Calculated properties

| formula | space group | functional | remark | magnetic moment [μB per atom] |
|---|---|---|---|---|
| Ni3Zn3Pb | Cmcm | r²SCAN | - | 0.00 |
| MgPt2Ga2 | P-3m1 | HSE | - | 0.00 |
| Lu6Zr21C26 | R-3m | r²SCAN | - | 0.02 |
| Sc3Zr3In2 | R-3m | r²SCAN | the magnetic order is undecided | 0.00 |
| CdMnTeO6 | P312 | r2SCAN+U | the magnetic order is undecided | 0.33 |
| NaAg3Ru4O12 | R-3m | r²SCAN | - | 0.00 |
| Y3Co8Ge | P63/mmc | r²SCAN | - | 0.83 |
| Ba2AsF | Pca21 | HSE06+D3 | - | 0.00 |
| Y2ScTiGe2 | Cm | r²SCAN | - | 0.42 |
| ThZrBi | I4/mmm | r2SCAN+rVV10 | - | 0.00 |
| W17Re12 | I-43m | r²SCAN | - | 0.00 |
| ordered MgTe0.25Se0.75 | P3m1 | r2SCAN+rVV10 | - | 0.00 |
| KMoO2 | R-3m | r2SCANh | - | 0.00 |
| ZnGa2TiN4 | Pmn21 | HSE | - | 0.00 |
| CuInHfS3 | Cmcm | r2SCAN+rVV10 | - | 0.00 |
| Sr2[B(OH)4](PO4) | I-4 | r²SCAN | - | 0.00 |